Relaxed structures from a DFT study of a free-standing (101) film of 6 cation layers cut from anatase (I41/amd) TiO2; 2×1 cell, bare, doped with 1 Zr for Ti per 39 Å² cell

They can include metastable forms, forms that only their symmetry keeps from distorting, and reference structures, such as a clean host or a free molecule. Many lattices were held, and may come from another functional. Learned potentials proposed many of the starting structures, and made any amorphous part.

A film (48 O, 23 Ti and 1 Zr atoms), relaxed in r2SCAN+rVV10:
72
Lattice="7.5494 0 0 1.8873 5.1251 0 0 0 34" pbc="T T F"
O 3.774 3.151 7.011
O 7.549 3.151 7.011
O 3.775 0.137 7.662
O 7.549 0.137 7.662
Ti 3.775 4.751 7.875
Ti 7.55 4.75 7.876
O 1.887 1.589 8.415
O 5.662 1.589 8.415
Ti 3.774 1.972 8.426
Ti 7.549 1.973 8.427
O 3.775 3.814 9.381
O 7.55 3.813 9.381
O 3.774 1.567 10.467
O 7.549 1.567 10.468
Ti 3.774 3.317 11.309
Ti 7.549 3.316 11.311
O 1.887 3.722 11.391
O 5.662 3.722 11.391
O 1.887 0.09 11.941
O 5.662 0.09 11.942
Ti 3.775 0.461 12.029
Ti 7.549 0.462 12.03
O 3.774 2.274 12.851
O 7.549 2.273 12.851
O 3.774 0.085 13.984
O 7.549 0.084 13.987
Ti 3.773 1.887 14.773
Ti 7.55 1.884 14.778
O 1.887 2.273 14.885
O 5.661 2.273 14.884
O 7.549 3.755 15.448
O 3.773 3.755 15.45
Ti 1.886 4.133 15.565
Ti 5.662 4.129 15.56
O 3.773 0.828 16.343
O 7.55 0.827 16.346
O 1.883 3.772 17.498
O 5.664 3.773 17.489
Ti 3.769 0.472 18.26
Ti 7.553 0.466 18.278
O 5.661 0.848 18.383
O 1.887 0.851 18.385
O 3.771 2.327 18.949
O 7.551 2.326 18.964
Ti 1.887 2.718 19.079
Ti 5.661 2.703 19.063
O 5.651 4.524 19.842
O 1.896 4.525 19.851
O 1.898 2.348 21.012
O 5.651 2.334 20.981
Ti 1.893 4.178 21.814
Ti 5.655 4.185 21.762
O 3.777 4.563 21.907
O 7.546 4.565 21.861
O 3.772 0.904 22.495
O 7.552 0.91 22.49
Ti 5.662 1.298 22.546
Ti 1.886 1.334 22.585
O 5.683 3.077 23.316
O 1.865 3.111 23.369
O 5.664 0.816 24.52
O 1.887 0.944 24.545
Zr 5.65 2.777 25.416
O 3.703 3.286 25.379
Ti 1.898 2.805 25.453
O 7.619 3.211 25.464
Ti 1.873 0.061 26.097
Ti 7.574 5.11 26.12
O 1.907 4.639 26.346
O 5.641 4.675 26.34
O 1.906 1.685 26.905
O 5.661 1.529 26.989

A film (48 O, 23 Ti and 1 Zr atoms), relaxed in r2SCAN+rVV10:
72
Lattice="7.5494 0 0 1.8873 5.1251 0 0 0 33.9" pbc="T T F"
O 3.774 3.184 6.998
O 7.549 3.185 6.998
O 3.774 0.169 7.649
O 7.549 0.169 7.649
Ti 3.774 4.783 7.864
Ti 7.549 4.783 7.865
O 1.886 1.621 8.401
O 5.661 1.621 8.401
Ti 3.774 2.005 8.412
Ti 7.549 2.005 8.411
O 3.774 3.843 9.368
O 7.548 3.843 9.369
O 3.773 1.594 10.453
O 7.548 1.594 10.453
Ti 3.772 3.342 11.299
Ti 7.547 3.343 11.3
O 1.885 3.748 11.379
O 5.66 3.748 11.379
O 1.885 0.117 11.927
O 5.66 0.117 11.928
Ti 3.773 0.489 12.014
Ti 7.548 0.49 12.012
O 3.772 2.298 12.838
O 7.547 2.297 12.838
O 3.772 0.105 13.97
O 7.547 0.106 13.97
Ti 3.772 1.902 14.766
Ti 7.547 1.904 14.767
O 1.885 2.291 14.872
O 5.659 2.291 14.872
O 3.772 3.775 15.433
O 7.547 3.775 15.433
Ti 1.885 4.154 15.539
Ti 5.659 4.151 15.544
O 3.771 0.842 16.332
O 7.546 0.843 16.332
O 1.883 3.783 17.474
O 5.659 3.782 17.476
Ti 3.771 0.471 18.262
Ti 7.544 0.474 18.264
O 1.883 0.851 18.372
O 5.658 0.852 18.373
O 3.77 2.335 18.936
O 7.545 2.333 18.938
Ti 1.883 2.721 19.037
Ti 5.656 2.719 19.05
O 1.881 4.521 19.836
O 5.66 4.525 19.833
O 1.884 2.331 20.966
O 5.656 2.335 20.977
Ti 1.879 4.15 21.788
Ti 5.661 4.156 21.786
O 3.768 4.526 21.872
O 7.547 4.537 21.879
O 7.543 0.886 22.441
O 3.772 0.892 22.458
Ti 1.882 1.293 22.503
Ti 5.661 1.302 22.538
O 1.868 3.038 23.346
O 5.674 3.076 23.339
O 1.857 0.777 24.454
O 5.678 0.859 24.492
O 3.755 3.025 25.296
Ti 1.892 2.586 25.375
Ti 5.634 2.663 25.374
O 7.56 3.01 25.373
Ti 3.756 4.957 25.972
Zr 7.562 4.987 26.156
O 5.579 4.452 26.275
O 1.965 4.376 26.351
O 1.887 1.45 26.817
O 5.642 1.689 26.902

A film (48 O, 23 Ti and 1 Zr atoms), relaxed in r2SCAN+rVV10:
72
Lattice="7.5494 0 0 1.8873 5.1251 0 0 0 34" pbc="T T F"
O 3.783 3.136 7.026
O 7.559 3.136 7.024
O 3.783 0.122 7.675
O 7.558 0.122 7.676
Ti 3.784 4.735 7.891
Ti 7.558 4.736 7.887
O 1.897 1.574 8.43
O 5.671 1.574 8.429
Ti 3.784 1.958 8.441
Ti 7.559 1.957 8.44
O 3.784 3.797 9.396
O 7.558 3.799 9.394
O 3.784 1.55 10.484
O 7.559 1.551 10.48
Ti 3.786 3.297 11.327
Ti 7.558 3.3 11.32
O 1.897 3.705 11.405
O 5.672 3.705 11.407
O 1.897 0.073 11.956
O 5.671 0.073 11.956
Ti 3.784 0.445 12.049
Ti 7.559 0.44 12.044
O 3.786 2.256 12.867
O 7.556 2.258 12.862
O 3.782 0.067 14.008
O 7.56 0.069 13.994
Ti 3.789 1.868 14.796
Ti 7.553 1.873 14.776
O 1.896 2.258 14.895
O 5.671 2.261 14.901
O 3.787 3.739 15.473
O 7.554 3.739 15.461
Ti 1.896 4.105 15.574
Ti 5.671 4.123 15.592
O 7.547 0.813 16.349
O 3.792 0.816 16.365
O 1.886 3.751 17.491
O 5.678 3.771 17.538
Ti 7.548 0.475 18.25
Ti 3.79 0.468 18.307
O 1.893 0.857 18.372
O 5.67 0.862 18.415
O 3.786 2.327 19.003
O 7.551 2.319 19.001
Ti 1.893 2.691 19.082
Ti 5.669 2.732 19.13
O 1.904 4.512 19.807
O 5.657 4.553 19.891
O 1.893 2.278 21.032
O 5.668 2.415 21.076
Zr 1.88 4.215 21.851
Ti 5.672 4.231 21.876
O 3.847 4.637 21.978
O 7.48 4.679 21.95
O 3.786 1.003 22.606
O 7.545 1.048 22.611
Ti 1.919 1.359 22.679
Ti 5.654 1.436 22.675
O 1.909 3.046 23.545
O 5.658 3.153 23.483
O 1.887 0.785 24.602
O 5.666 0.852 24.592
O 7.552 3.049 25.548
Ti 1.889 2.646 25.56
Ti 5.669 2.666 25.565
O 3.781 3.032 25.584
Ti 3.775 4.996 26.111
Ti 7.556 5.013 26.087
O 1.884 4.485 26.318
O 5.673 4.5 26.324
O 1.878 1.471 26.976
O 5.682 1.483 26.967

A film (48 O, 23 Ti and 1 Zr atoms), relaxed in r2SCAN+rVV10:
72
Lattice="7.5494 0 0 1.8873 5.1251 0 0 0 34" pbc="T T F"
O 3.771 3.196 7.008
O 7.544 3.196 7.009
O 3.77 0.181 7.661
O 7.544 0.181 7.66
Ti 3.77 4.794 7.874
Ti 7.545 4.795 7.876
O 1.882 1.633 8.411
O 5.657 1.633 8.413
Ti 3.77 2.017 8.422
Ti 7.544 2.017 8.422
O 3.769 3.856 9.379
O 7.545 3.855 9.38
O 3.77 1.608 10.463
O 7.545 1.607 10.465
Ti 3.769 3.356 11.311
Ti 7.544 3.356 11.313
O 1.882 3.761 11.39
O 5.657 3.762 11.388
O 1.882 0.131 11.937
O 5.657 0.13 11.938
Ti 3.769 0.503 12.022
Ti 7.544 0.503 12.022
O 3.77 2.311 12.848
O 7.543 2.309 12.851
O 3.77 0.118 13.977
O 7.545 0.117 13.981
Ti 3.772 1.916 14.779
Ti 7.544 1.914 14.781
O 1.882 2.302 14.882
O 5.659 2.303 14.882
O 3.771 3.787 15.444
O 7.545 3.786 15.441
Ti 1.883 4.164 15.547
Ti 5.658 4.169 15.548
O 7.546 0.847 16.347
O 3.771 0.856 16.337
O 1.876 3.781 17.486
O 5.665 3.797 17.48
Ti 3.776 0.483 18.28
Ti 7.543 0.469 18.279
O 1.88 0.851 18.381
O 5.664 0.864 18.382
O 3.771 2.347 18.943
O 7.546 2.334 18.952
Ti 1.881 2.718 19.043
Ti 5.662 2.743 19.045
O 5.667 4.553 19.839
O 1.882 4.498 19.854
O 1.88 2.263 21.002
O 5.657 2.367 20.963
Ti 1.897 4.042 21.792
Ti 5.635 4.103 21.807
O 3.766 4.43 21.863
O 7.559 4.399 21.875
O 3.708 0.809 22.489
O 7.62 0.752 22.54
Ti 1.882 1.238 22.572
Zr 5.673 1.25 22.633
O 1.886 2.985 23.409
O 5.661 3.146 23.469
O 1.908 0.784 24.539
O 5.637 0.83 24.661
Ti 1.883 2.656 25.458
O 3.774 3.05 25.515
O 7.548 3.064 25.516
Ti 5.666 2.688 25.55
Ti 3.769 5.011 26.062
Ti 7.553 5.022 26.169
O 1.886 4.494 26.284
O 5.661 4.497 26.351
O 1.869 1.504 26.893
O 5.68 1.517 26.992

A film (48 O, 23 Ti and 1 Zr atoms), relaxed in r2SCAN+rVV10:
72
Lattice="7.5494 0 0 1.8873 5.1251 0 0 0 34" pbc="T T F"
O 3.765 3.135 7.02
O 7.537 3.135 7.027
O 3.765 0.124 7.671
O 7.538 0.124 7.671
Ti 3.763 4.736 7.878
Ti 7.541 4.736 7.889
O 1.876 1.574 8.427
O 5.652 1.573 8.431
Ti 3.763 1.955 8.439
Ti 7.538 1.959 8.444
O 3.762 3.804 9.387
O 7.543 3.799 9.395
O 3.765 1.557 10.473
O 7.539 1.555 10.491
Ti 3.759 3.308 11.305
Ti 7.545 3.304 11.329
O 1.878 3.717 11.406
O 5.652 3.711 11.399
O 1.874 0.08 11.952
O 5.656 0.08 11.966
Ti 3.764 0.438 12.043
Ti 7.541 0.458 12.062
O 3.754 2.267 12.851
O 7.553 2.269 12.872
O 3.756 0.071 13.979
O 7.551 0.092 14.036
Ti 3.759 1.904 14.748
Ti 7.551 1.895 14.811
O 1.881 2.298 14.919
O 5.654 2.294 14.865
O 3.762 3.758 15.496
O 7.547 3.765 15.5
Ti 5.653 4.12 15.577
Ti 1.879 4.162 15.632
O 3.784 0.827 16.294
O 7.527 0.87 16.393
O 5.653 3.72 17.532
O 1.885 3.86 17.584
Zr 3.759 0.536 18.323
Ti 7.55 0.549 18.356
O 1.809 1.007 18.452
O 5.725 0.96 18.491
O 3.761 2.487 19.12
O 7.55 2.452 19.113
Ti 5.684 2.791 19.21
Ti 1.87 2.86 19.208
O 5.668 4.525 20.022
O 1.881 4.621 19.972
O 5.654 2.333 21.14
O 1.882 2.387 21.128
Ti 1.884 4.175 21.964
Ti 5.654 4.153 21.967
O 3.77 4.546 22.033
O 7.545 4.534 22.05
O 3.765 0.901 22.596
O 7.549 0.913 22.598
Ti 1.885 1.323 22.663
Ti 5.654 1.306 22.673
O 1.889 3.073 23.516
O 5.651 3.056 23.524
O 1.882 0.82 24.598
O 5.656 0.81 24.611
Ti 5.657 2.649 25.565
Ti 1.882 2.653 25.561
O 3.769 3.037 25.57
O 7.544 3.036 25.571
Ti 3.769 5 26.101
Ti 7.543 4.998 26.114
O 1.883 4.489 26.323
O 5.655 4.487 26.325
O 1.882 1.472 26.971
O 5.656 1.473 26.98

A film (48 O, 23 Ti and 1 Zr atoms), relaxed in r2SCAN+rVV10:
72
Lattice="7.5494 0 0 1.8873 5.1251 0 0 0 34" pbc="T T F"
O 3.775 3.189 7.022
O 7.551 3.189 7.018
O 3.775 0.173 7.672
O 7.551 0.174 7.671
Ti 3.776 4.787 7.889
Ti 7.55 4.787 7.885
O 1.888 1.625 8.426
O 5.663 1.625 8.424
Ti 3.776 2.01 8.435
Ti 7.55 2.01 8.433
O 3.775 3.847 9.393
O 7.549 3.849 9.389
O 3.775 1.6 10.478
O 7.549 1.601 10.472
Ti 3.773 3.348 11.327
Ti 7.549 3.352 11.322
O 1.888 3.756 11.4
O 5.66 3.755 11.402
O 1.887 0.124 11.948
O 5.661 0.124 11.952
Ti 3.774 0.496 12.034
Ti 7.55 0.5 12.03
O 3.774 2.299 12.866
O 7.549 2.307 12.855
O 3.766 0.101 13.996
O 7.555 0.118 13.987
Ti 3.771 1.898 14.797
Ti 7.552 1.917 14.792
O 1.892 2.304 14.892
O 5.657 2.292 14.891
O 3.774 3.774 15.467
O 7.548 3.786 15.452
Ti 5.658 4.149 15.561
Ti 1.89 4.175 15.554
O 7.553 0.873 16.347
O 3.775 0.821 16.362
O 5.66 3.72 17.525
O 1.879 3.817 17.479
Ti 3.786 0.373 18.283
Ti 7.522 0.437 18.287
O 1.896 0.736 18.377
O 5.655 0.769 18.38
O 7.481 2.263 19.002
O 3.847 2.212 19.051
Ti 5.657 2.681 19.133
Zr 1.898 2.692 19.171
O 5.658 4.478 19.913
O 1.89 4.623 19.968
O 5.684 2.335 21.092
O 1.86 2.381 21.196
Ti 5.662 4.168 21.885
Ti 1.886 4.204 21.952
O 3.778 4.561 22.005
O 7.544 4.555 22.004
O 3.771 0.911 22.559
O 7.55 0.912 22.633
Ti 5.653 1.331 22.649
Ti 1.895 1.32 22.718
O 1.899 3.099 23.537
O 5.649 3.083 23.472
O 1.909 0.846 24.619
O 5.637 0.849 24.594
Ti 5.658 2.69 25.535
O 7.544 3.083 25.549
Ti 1.888 2.709 25.557
O 3.776 3.083 25.574
Ti 3.78 5.046 26.135
Ti 7.54 5.043 26.102
O 1.884 4.532 26.325
O 5.662 4.527 26.331
O 1.878 1.524 26.982
O 5.667 1.523 26.957
